Computed values

Compound	Space group	System	Functional	Remark	Result
beta-trisilicon tetranitride	-	platinum interstitial (Pt_i), spin magnetic moments of 1 and 0 μB in charge states +1 and 0, respectively	HISS	the carrier changes its orbital on the way; one vibration describes it poorly; such barriers missed their lab check, and real ones can be far lower	nonradiative hole capture barrier in the Marcus approximation, charge state 0 before capture 0.30 eV
monoclinic gallia	-	oxygen monovacancy adjacent to a hydrogen interstitial (V_O–H_i), 3-fold Ga-coordinated O site, mean distance 1.91 Å, total magnetic moment 1 μB for q = +2 and 0 μB for q = +1, metastable configuration for q = +2	DD-r²SCAN	one charge is never the lowest (negative U); the pair isn't bound at some charges; from an extrapolated curve; such barriers missed their lab check, and real ones can be far lower	activation barrier for capture of an electron at charge +2, Marcus model 2.30 eV
wurtzite gallium(III) nitride	-	silicon substituting for gallium adjacent to a nitrogen monovacancy (Si_Ga–V_N), total spin moment of 1 μB in the +3 charge state and 0 μB in the +2 charge state, with a metastable structure in the +2 charge state	DD-r²SCAN	one charge is never the lowest (negative U); the pair isn't bound at some charges; such barriers missed their lab check, and real ones can be far lower	activation barrier for capture of an electron at charge +3, Marcus model 1.04 eV; classical barrier for hole capture at charge state +2 (configuration-coordinate diagram) 0.02 eV; nonradiative hole capture barrier in the Marcus approximation, charge state +2 before capture 0.02 eV
germanium-I	-	rhodium on a lattice site (Rh_Ge), spin magnetic moments of 1 and 0 μB in charge states 0 and -1, respectively	HISS	such barriers missed their lab check, and real ones can be far lower	activation barrier for capture of an electron at charge 0, Marcus model 0.10 eV; nonradiative hole capture barrier in the Marcus approximation, charge state -1 before capture 0.17 eV
4H-carborundum	-	gold substituting for silicon (Au_Si), at the h site of Si, total magnetic moment 2 μ_B for q = -1 and 1 μ_B for q = -2	DD-r²SCAN	such barriers missed their lab check, and real ones can be far lower	activation barrier for capture of an electron at charge -1, Marcus model 0.77 eV
α-quartz SiO2	P3221	interstitial N, net spin 0 μB at charge -1 and 1 μB at charge -2, in a metastable form at charge -1	DD-r²SCAN	a lower electronic state was found; one charge is never the lowest (negative U); one vibration describes it poorly; the carrier changes its orbital on the way; from an extrapolated curve; such barriers missed their lab check, and real ones can be far lower	activation barrier for capture of an electron at charge -1, Marcus model 0.23 eV; nonradiative hole capture barrier in the Marcus approximation, charge state -2 before capture 0.59 eV
baddeleyite (zirconium oxide)	-	calcium substituting for zirconium (Ca_Zr), spin magnetic moments of 1 and 0 μB in charge states -1 and -2, respectively	HISS	one charge is never the lowest (negative U); from an extrapolated curve; such barriers missed their lab check, and real ones can be far lower	activation barrier for capture of an electron at charge -1, Marcus model 1.74 eV
baddeleyite-type hafnium dioxide	-	cobalt substituting for hafnium (Co_Hf), spin magnetic moments of 4 and 3 μB in charge states -1 and -2, respectively	HISS	the host also self-traps holes; such barriers missed their lab check, and real ones can be far lower	nonradiative hole capture barrier in the Marcus approximation, charge state -2 before capture 0.42 eV
α-aluminium oxide	R-3c, #167	chromium substituting for aluminum (Cr_Al), spin magnetic moments of 3 and 4 μB in charge states 0 and -1, respectively	DD-r²SCAN	such barriers missed their lab check, and real ones can be far lower	activation barrier for capture of an electron at charge 0, Marcus model 0.36 eV
diamond cubic Si	Fd-3m	Pt on Si's site, net spin 0 μB at charge 0 and 1 μB at charge -1	HISS	the spin is unsure; the carrier changes its orbital on the way; such barriers missed their lab check, and real ones can be far lower	activation barrier for capture of an electron at charge 0, Marcus model 0.09 eV
ordered Hf0.5Zr0.5O2	Pc, #7	cobalt substituting for hafnium (Co_Hf), spin magnetic moments of 4 and 3 μB in charge states -1 and -2, respectively	DD-r²SCAN	a real capture probably passes through an excited state; the host also self-traps holes; such barriers missed their lab check, and real ones can be far lower	nonradiative hole capture barrier in the Marcus approximation, charge state -2 before capture 0.32 eV
wurtzite aluminium nitride	P63mc, #186	mercury substituting for aluminum (Hg_Al), spin magnetic moments of 1 and 0 μB in charge states 0 and -1, respectively	DD-r²SCAN	such barriers missed their lab check, and real ones can be far lower	nonradiative hole capture barrier in the Marcus approximation, charge state -1 before capture 0.46 eV
hexagonal lanthanum(III) oxide	-	lanthanum monovacancy (V_La), spin magnetic moments of 1 and 0 μB in charge states -2 and -3, respectively	r²SCAN	one charge is never the lowest (negative U); from an extrapolated curve; such barriers missed their lab check, and real ones can be far lower	activation barrier for capture of an electron at charge -2, Marcus model 2.24 eV